Calculated properties

## (-111)-oriented monoclinic HfO2 with a bare surface, band of the antisymmetric N-C stretch of CH3 bonded to N (mixed with the rock of CH3 bonded to N; the higher in wavenumber of 2 such; one mode per cell) at the reacting site after the step SiMe2(NMe2)2 → SiMe2(NMe2)* + NMe2*, 1.3 nm² cell
PBEsol results
remark: such values missed their lab check in r2SCAN+rVV10; the product may have lower forms
harmonic frequency ω: 1158 cm^-1

## OH-terminated α-cristobalite SiO2(101) with 4.9 single Si-OH groups per nm², band of the O-H stretch of hydrogen-bonded OH bonded to Si (the lower in wavenumber of 2 such; one mode per cell) at the reacting site after the step Hf-O-H* + InMe3 → Hf-O-InMe2* + CH4 (earlier: HfCl4 binds at O-H and loses Cl as HCl, then H2O replaces the grafted group's Cl with OH, releasing HCl (three times)), 1.6 nm² cell
PBEsol results
remark: such values missed their lab check in r2SCAN+rVV10; noisy force constants; the product may have lower forms
harmonic frequency ω: 2760 cm^-1

## diamond cubic Si [Fd-3m], Pt on Si's site next to interstitial Li, charge 0, Cs but nearly C3v symmetry, local vibrational mode: the only one
PBEsol at r2SCAN's lattice results
remark: the ground state's spin is unsure; may depend on the cell's size and k-points
harmonic frequency ω: 515 cm^-1

## AlN(10-10), with one OH on each top Al and one H on each top N, band of the O-H stretch of weakly hydrogen-bonded OH bonded to Al (one mode per cell) at the reacting site after the step O-H* + MoO2Cl2 → O-MoO2Cl* + HCl, 0.9 nm² cell
PBEsol results
remark: the product may have lower forms
harmonic frequency ω: 3663 cm^-1

## wurtzite GaN [P63mc], B at the Ga position adjacent to O at the N position (BGa–ON), charge +1, Cs symmetry, local vibrational mode: the 6th highest of 10, mostly of atoms other than the defect's B and O, in a phonon gap
r2SCAN results
remark: its lab check passed, but had no case like this
harmonic frequency ω: 497 cm^-1

## pristine Mo(110), band of the bend of NH bonded to C and two Mo (mixed with the bend of CH bonded to two C and Mo; the 3rd highest in wavenumber of 3 such; one mode per cell) at the reacting site after the step aniline → NHPh* + H* (aniline dissociates at a bond to H), 1.1 nm² cell
PBEsol results
remark: such values missed their lab check in r2SCAN+rVV10; the product may have lower forms
harmonic frequency ω: 704 cm^-1

## hydroxylated α-Al2O3(0001), with 15.3 bridging OH per nm², band of the rock of CH2 bonded to C and Zn (one mode per cell) at the reacting site after the step O-SiMe3* + ZnEt2 → O-ZnEt* + SiMe3Et (earlier: SiMe3(NMe2) binds at O-H and loses NMe2 as HNMe2), 1.4 nm² cell
r2SCAN+rVV10 results
remark: such values missed their lab check in r2SCAN+rVV10; the product may have lower forms
harmonic frequency ω: 630 cm^-1

## bare InP(110), band of the antisymmetric Mo-O stretch of O bonded to In and Mo (one mode per cell) at the reacting site after the step MoO2Cl2 → MoO2Cl* + Cl*, 1.5 nm² cell
PBEsol results
remark: the product may have lower forms
harmonic frequency ω: 863 cm^-1

## β-SiC, C on the Si site adjacent to P at the Si position (CSi–PSi), 3C polytype, charge +1, Cs symmetry, local vibrational mode: the highest of 6, mostly of atoms other than the defect's C and P, in a phonon gap
PBEsol at r2SCAN's lattice results
remark: its lab check passed, but had no case like this
harmonic frequency ω: 707 cm^-1

## amorphous InGaZnO4 slab bearing 6.9 OH per square nanometer of surface, band of the skeletal bend at N bonded to two C and Si (the highest in wavenumber of 3 such; one mode per cell) at the reacting site before the step O-SiH2(NEt2)* + H2O → O-SiH2(OH)* + HNEt2 (earlier: SiH2(NEt2)2 binds at O-H and loses NEt2 as HNEt2), 1.2 nm² cell
r2SCAN+rVV10 results
remark: such values missed their lab check in r2SCAN+rVV10; one small patch, and a learned potential made the glass
harmonic frequency ω: 496 cm^-1
harmonic frequency with H replaced by D: 445 cm^-1

## zinc-blende ZnS [F-43m], interstitial H adjacent to interstitial H (H(i)–H(i)), charge 0, D2d symmetry, local vibrational mode: the 3rd highest of 4, mainly a rattling of the whole H2 molecule
r2SCAN results
harmonic frequency ω: 660 cm^-1
harmonic vibrational frequency (64-site supercell, single k-point): 662 cm^-1
harmonic wavenumber with deuterium substituted for both of the defect's hydrogen atoms: 479 cm^-1

## zinc-blende AlAs, Te at the As position adjacent to interstitial H (Te(As)–H(i)), charge 0, C3v symmetry, local vibrational mode: the highest of 2, mainly a stretch of Al-H
HSE06 at r2SCAN's lattice results
harmonic vibrational frequency (64-site supercell, single k-point): 1536 cm^-1